First-principles data

## CuAu-ordered GaInP2 (P-4m2), under uniaxial strain of -0.5% in the [001] direction
MACE-MPA-0 (machine-learned potential) results
volume: 23.7 Å3/atom

## Al5AgNbTi (P4/mmm)
PET-OMat-S (machine-learned potential) results
elastic stiffness coefficient c44: 64.16 GPa
Poisson's ratio ν_H in the Hill approximation: 0.255
polycrystalline longitudinal elastic wave velocity v_l: 6.439 km s⁻¹
polycrystalline transverse sound velocity: 3.694 km s⁻¹
Debye temperature from elastic wave velocities: 480.1 K

## SrTiIrGa (F-43m)
MACE-MPA-0 (machine-learned potential) results
minimum optical phonon frequency ω_min at the Γ point (imaginary modes negative): 95.49 cm⁻¹

## AlZr2B6 (R-3m)
DFT-LDA results
density of electronic states g(E) within roughly 0.4 eV on either side of the Fermi level: 0.162 states/eV per atom
excess enthalpy over a mechanical mixture of P6/mmm ZrB2 and P6/mmm AlB2: 59.21 meV/atom

## RhZrHf2 (P4/mmm), under uniaxial strain of +0.8% in the [110] direction
HSEsol+SOC results
density of electronic states g(E) within roughly 0.2 eV on either side of the Fermi level: 0.680 states/eV per atom
average Fermi velocity: 4.097 10⁵ m/s
ΔE vs. the undeformed cell: 0.635 meV/atom
σ_uniaxial (tensile > 0): 1.285 GPa

## Ru3Ti2Zr (P4/mmm)
PET-OMAD-S (machine-learned potential) results
volume: 15.0 Å3/atom

## In2NiPd (Fm-3m)
DFT (PBEsol) results
minimum optical phonon frequency ω_min at the Γ point (imaginary modes negative): 98.87 cm⁻¹
dimensionless electron–phonon coupling λ_el-ph: 0.508
electron MFP at 300 K: 9.435 nm

## Sc2SbAs (R-3m)
PET-OMAD-S (machine-learned potential) results
elastic stiffness coefficient c44: 63.75 GPa
Poisson's ratio ν_H in the Hill approximation: 0.276
polycrystalline longitudinal elastic wave velocity v_l: 4.930 km s⁻¹
polycrystalline transverse sound velocity: 2.744 km s⁻¹
Debye temperature from elastic wave velocities: 324.7 K

## Cu2Sc2C (R-3m)
DFT (PBEsol) results
ΔE_f: -0.16 eV atom⁻¹

## RbBa2AgBr6 (R3)
r2SCAN meta-GGA results
remark: doubtful
orientationally averaged effective hole mass (harmonic average): 5.456 m0

## Zr2AgIn (P4/mmm)
PET-MAD-S 1.6 (machine-learned potential) results
elastic stiffness coefficient c44: 64.86 GPa
Poisson's ratio ν_H in the Hill approximation: 0.336
polycrystalline longitudinal elastic wave velocity v_l: 4.166 km s⁻¹
polycrystalline transverse sound velocity: 2.069 km s⁻¹
Debye temperature from elastic wave velocities: 251.4 K

## NbHfAsP (P-6m2)
DFT (PBEsol) results
elastic stiffness coefficient c33: 258.2 GPa
elastic stiffness coefficient c44: 141.3 GPa
Poisson's ratio ν_H in the Hill approximation: 0.262
polycrystalline longitudinal elastic wave velocity v_l: 5.581 km s⁻¹
polycrystalline transverse sound velocity: 3.169 km s⁻¹
Debye temperature from elastic wave velocities: 404.2 K

## Pd2K4S5O (Cm)
BLYP results
remark: doubtful: it includes the strain energy of another functional's geometry
excess enthalpy over a mechanical mixture of C2/m K2PdO3 and C2/m K2PdS3: 36.10 meV/atom

## VSe (P6_3/mmc), under uniaxial strain of -2% in the [0001] direction
DFT (PBEsol) results
remark: not the ground state
computed VBM–CBM gap: 0.00 eV

## RhTi3 (Pm-3m)
PET-OMat-S (machine-learned potential) results
ΔE_f: -0.30 eV atom⁻¹

## ZnLu2Mg (P4/mmm)
r2SCAN meta-GGA results
ρ_0λ within the basal plane: 14.59 10⁻¹⁶ Ω m²
ρλ along the c-axis: 12.34 10⁻¹⁶ Ω m²

## AlInN2 (P3m1), under uniaxial strain of +1% in the [0001] direction
DFT (PBEsol) results
minimum optical phonon frequency ω_min at the Γ point (imaginary modes negative): 142.1 cm⁻¹
average lattice thermal conductivity at 300 K: 86.55 W m-1 K-1
phonon thermal conductivity perpendicular to the c-axis at 300 K: 93.95 W m-1 K-1
c-axis lattice thermal conductivity at 300 K: 71.76 W m-1 K-1
average κ_L at 300 K (isotopically pure): 87.40 W m-1 K-1

## AgBa2LiP2 (P-6m2)
DFT (PBEsol) results
orientationally averaged effective hole mass (harmonic average): 0.157 m0
Voigt–Reuss–Hill shear modulus: 34.02 GPa
polycrystalline Young's modulus (Hill): 83.51 GPa
elastic stiffness coefficient c11: 107.3 GPa
elastic stiffness coefficient c12: 28.97 GPa

## CrCu2S4 (P-42m)
SCAN0 results
computed VBM–CBM gap: 2.06 eV

## Sr2RuH6 (Fm-3m)
PBEsol+DMFT results
long-time d-shell moment in the paramagnet (maximum over sites): 0.000 Bohr magnetons
largest equal-time local magnetic moment of any d shell: 1.187 Bohr magnetons

## B20 CoSi
r2SCAN meta-GGA results
volume: 10.5 Å3/atom

## Al4ScLuS8 (C2/m), keeping the LuScIn4S8 lattice
r2SCAN meta-GGA results
minimum optical phonon frequency ω_min at the Γ point (imaginary modes negative): -43.01 cm⁻¹

## Cs2AsF5 (I4mm)
rSCAN results
computed direct gap E_g,dir: 5.231 eV

## Zn2HgCdSe4 (P-42m), strained +3% in shear between [110] and [001]
Stillinger-Weber (force field) results
ΔE vs. the undeformed cell: 1.922 meV/atom
shear stress σ_s: 0.819 GPa